O9 Sr1 V4 (space group P4/n, tetragonal), temperature: 300 by Boltzmann equation in r²SCAN+U => mean relative phonon linewidth at 300 K (r2SCAN+U) 1.3 %, wave-like tunneling fraction of the lattice thermal conductivity at 300 K from the Boltzmann transport equation with r2SCAN+U 8.32 %